Calculated properties

PBEsol run on titanium tantalum niobium carbide (TiTa₄NbC₆) (Pmm2, no. 25), Sn_Nb center, substituted fraction x = 1/4 finished: substitution energy = 5.53 eV
r2SCAN run on calcium aluminum oxide (CaAl₂O₄) (P2₁/m, no. 11), Rh_Ca center, substituted fraction x = 1/4 finished: substitution energy = 7.53 eV
r2SCAN+rVV10 run on BaCu2Si (R-3m), Ni substituting for Cu, 1 in 16 finished: substitution energy = -0.33 eV
HSE06 run on rubidium tin arsenide (Rb₂SnAs₂) (Ibam, no. 72), Te_As center, substituted fraction x = 1/12 finished: substitution energy = -0.13 eV
r2SCAN run on Cr₆MnFe intermetallic (P4/mmm, no. 123), Ni_Fe center, substituted fraction x = 1/4 (remark: doubtful: the cells may be in different spin or electronic states, so their differences needn't come from the stated change) finished: substitution energy = -1.62 eV
HSE06 run on strontium bismuth oxide (Sr₅Bi₃O) (Fmmm, no. 69), Sb_Bi center (9-fold site), substituted fraction x = 1/12 finished: substitution energy = -0.35 eV
HSE06 run on Li₂AuSn₂ intermetallic (Fddd, no. 70), Ag_Au center, substituted fraction x = 1/6 finished: substitution energy = 0.69 eV
r2SCAN run on Ga₄GeSb₂Se (I-42m, no. 121), Sn_Sb center, substituted fraction x = 1/10 (remark: doubtful) finished: substitution energy = 0.98 eV
r2SCAN+rVV10 run on gallium vanadium oxide (Ga₄VO₈) (C2/m, no. 12), Co_Ga center (4-fold site), substituted fraction x = 1/8 finished: substitution energy = 2.60 eV
HSE06 run on cobalt indium selenide (Co₄InSe₈) (F-43m, no. 216), Sn_In center, substituted fraction x = 1/4 finished: substitution energy = 0.20 eV
PBEsol run on Ag₂CdZn₃Ga₂S₈ (P1, no. 1), Ti_Ga center (site 2 of 2), substituted fraction x = 1/4 finished: substitution energy = -0.55 eV
PET-OMat-S+D3(BJ) (machine-learned potential) run on KP₂BiS₆ (P2₁, no. 4), Se_S center (site 2 of 6), substituted fraction x = 1/24 finished: substitution energy = 0.50 eV
HSE06 run on La₂Rh₄Ge₃Si (P-4m2, no. 115), Au_Rh center (site 1 of 3), substituted fraction x = 1/16 finished: substitution energy = 1.53 eV
PET-OMAD-S (machine-learned potential) run on C11b Ti₂Pd, Si_Ti center, substituted fraction x = 1/18 finished: substitution energy = -0.66 eV
r2SCAN+SOC run on stannite Cu2ZnSiTe4 (I-42m), B substituting for Si, 1 in 4 (remark: doubtful: it includes the strain energy of another functional's geometry) finished: substitution energy = 1.02 eV
HSE06 run on K3TeH (Pm-3m), S substituting for Te, 1 in 8 (remark: doubtful: it includes the strain energy of another functional's geometry) finished: substitution energy = 0.60 eV
r2SCAN run on α-SrSiO3 (C2/c), Lu substituting for Sr (site 2 of 2), 1 in 6 finished: substitution energy = 2.32 eV
HSE06 run on gallium aluminum arsenide (GaAlAs₂) (P3m1, no. 156), Sn_Ga center (site 1 of 3), substituted fraction x = 1/12 (remark: doubtful: it includes the strain energy of another functional's geometry) finished: substitution energy = 1.78 eV
HSE06 run on hafnium tantalum vanadium carbide (HfTaVC₂) (R3m, no. 160), Si_C center (next to 3 Ta and 3 V), substituted fraction x = 1/14 (remark: doubtful: it includes the strain energy of another functional's geometry) finished: substitution energy = 3.02 eV
r2SCAN run on Ca5GaGe2 (I4/mcm), Si substituting for Ge, 1 in 8 finished: substitution energy = 0.40 eV
HSE06 run on magnesium oxide (MgO₂) (Pa-3, no. 205), Al_Mg center, substituted fraction x = 1/16 (remark: doubtful: it includes the strain energy of another functional's geometry) finished: substitution energy = 2.48 eV
r2SCAN run on Pt₄Zn₃Ga intermetallic (C2/m, no. 12), Al_Ga center, substituted fraction x = 1/4 finished: substitution energy = -0.96 eV
optB88-vdW run on indium gallium phosphide (In₂GaP₃) (P2₁, no. 4), Cd_In center (site 2 of 2), substituted fraction x = 1/8 (remark: doubtful: it includes the strain energy of another functional's geometry) finished: substitution energy = 0.89 eV
HSE06 run on potassium barium cadmium telluride (K₂BaCd₂Te₄) (P-1, no. 2), Cu_Cd center, substituted fraction x = 1/6 (remark: doubtful: it includes the strain energy of another functional's geometry) finished: substitution energy = 1.61 eV